* La6IrO12 (R-3, #148): r2SCAN meta-GGA E_f -3.13 eV/atom
* Zn3TeS2 (Cc, #9): a fit to the RPA's screening (on r2SCAN's bands) range-separation parameter 1.24 Å⁻¹
* Zr3O3N2 (Cmcm, #63): HSE06 hybrid DFT calculated minimum direct band gap 4.22 eV, calculated energy gap including spin-orbit interaction 4.09 eV
* Sr7AgPd24O32 (Im-3, #204): r2SCAN meta-GGA magnetic moment 0.00 μB per atom
* Sc2GeO5 (C2/c, #15), neutral O vacancy: r2SCAN meta-GGA net moment change per monovacancy (ΔM_vac) 0.00 μ_B
* AgAlGeSe4 (I-4, #82): DD-RSH-CAM with spin-orbit coupling calculated bandgap difference (lowest direct − fundamental, DD-RSH-CAM) 0.06 eV
* HfTi3N2 (Amm2, #38), (001) surface: r2SCAN meta-GGA surface energy σ 2.46 J/m^2
* Ho4Ni4Ga16H (P1), no spin: r2SCAN meta-GGA density ρ 8.31 g/cc, DOS(EF) 0.251 per eV per atom
* Ti5Ga4 (P63/mcm, #193), (10-10) surface: r2SCAN meta-GGA ΔE_H* (r2SCAN) -1.25 eV, ΔE_N* (r2SCAN) -3.21 eV, difference in adsorption energies (H minus N) at the r²SCAN level 1.97 eV
* Ni7Pt (Fm-3m, #225), (111) surface: r2SCAN meta-GGA (remark: on the Ni side of (111), next to Ni) r²SCAN barrier height Eb for dissociative chemisorption of gaseous CH4 0.704 eV, r²SCAN co-adsorption energy of adjacent CH4 fragments -0.13 eV, r2SCAN saddle-point energy for CH4 dissociation 0.70 eV
* HfZr3O (R-3, #148), (10-11) surface: r2SCAN meta-GGA surface energy σ 2.05 J/m^2
* SrGa2Se4 (Cccm): r2SCAN+rVV10 E_f -1.23 eV/atom